{"compound": "Li4Mg2HfZr3N8", "space_group": "R-3m", "method": "r2SCAN", "compression modulus [GPa]": 162}
{"compound": "KTe4", "space_group": "P21/c", "method": "r2SCAN", "compression modulus [GPa]": 14}